crystal	symmetry	system	functional	remark	result
Rb2WClI4Br	I4mm	-	PBEsol	-	ΔH_f -1.0 eV/atom
triclinic Ga₂Al₂NP₃	P1	neutral phosphorus vacancy (site 2 of 3), 32-atom cell	r²SCAN+D3(BJ)	-	total magnetic moment per cell 1 μB; max. atomic spin moment m_s 0.099 μB
MgPt5Al2	I4/mmm	(100) surface, 8.0 Å film	HSE06	doubtful: it includes the strain energy of another functional's geometry	surface formation energy 1.8 J/m²
double perovskite NaLaFeWO₆	-	-	optB88-vdW	-	electronic density of states near the Fermi level (within about 0.4 eV) 0.277 states/eV per atom; DOS spin polarization near E_F -99.94 %; max. atomic spin moment m_s 3.620 μB
triclinic Cu₂HgSiS₂TeSe	P1	-	HSE06	-	lattice parameter along the a axis 5.716 Å; lattice parameter b 5.724 Å; cell length c 6.758 Å; volumetric mass density 5.822 g/cc; mean nearest-neighbor separation 2.312 Å; average distance between Se and its 4 nearest neighbours 2.495 Å
tetragonal Zr₂TaSi₂	P4/mbm	-	AM05	doubtful: the average over energy may be far from the value at the Fermi level itself, and can even change the other way	electronic density of states near the Fermi level (within about 0.4 eV) 0.468 states/eV per atom
tetragonal Sc₅Sb₄S (100)	I4/mmm	8.1 Å film	PBEsol	-	workfunction 4.0 eV
rhombohedral LaRuCo₂ (112̄0)	R3m	4.1 Å film	r2SCAN	-	electronic density of states near the Fermi level (within about 0.2 eV) 0.661 states/eV per atom; DOS spin polarization near E_F -28.90 %; max. atomic spin moment m_s 2.071 μB
LaIrPdGa2	P4/nmm	(100) surface, 4.3 Å film	r²SCAN+SOC	-	workfunction 3.5 eV
hexagonal La₃MnGaS₇	P6₃	substitutional arsenic impurity at the sulfur site (site 1 of 3), 1 in 14	PBEsol	not the ground state	substitution energy E_sub 2.6 eV
orthorhombic Ba₄AgAuO₆	Cmcm	substitutional sulfur impurity at the oxygen site (site 3 of 3), 1 in 12	PBEsol	-	substitution energy E_sub 1.4 eV
trigonal LaCrP₂O₈	P3̄	neutral oxygen vacancy (3-fold site), 36-atom cell	r2SCAN	-	maximum atomic displacement in the host lattice 0.557 Å